Calculated properties

Within GGA-PBE, a neutral N vacancy (site 5 of 6) in Sn2Ge3SiN8 (space group Cm) (28-atom cell) is found to have a computed max. energy gap near EF of 0.282 eV and a computed E_LUMO − E_HOMO of 0.000 eV. A (0001) slab of hexagonal TaSi2 (t_film = 8.8 Å) was studied in vdW-DF-cx, where its electronic DOS in a window of about ±0.2 eV centered on the Fermi energy equals 0.759 states/eV per atom. Within r²SCAN+rVV10, a 2D sheet of monoclinic Ge2Sb4Se3Te5 (space group Cm, #8) (1-layer) is found to have a harmonic mean of the directional hole effective masses of 0.344 mₑ. A (100) slab of T′-La2CuO4 (t_film = 4.0 Å) was studied in optB88-vdW (remark: doubtful: it includes the strain energy of another functional's geometry), where its specific surface energy equals 1.2 J/m2.